When the (110) surface of Ge2N2O (Cmc21) (4.9 Å film) is calculated with vdW-DF-cx (remark: doubtful: it includes the strain energy of another functional's geometry), the surface energy γ is 1.40 J m-2.

When the (010) surface of Ti3CoPd2Ge3 (Amm2) (17.2 Å film) is calculated with PET-OMat-S (machine-learned potential), the surface energy γ is 1.80 J m-2.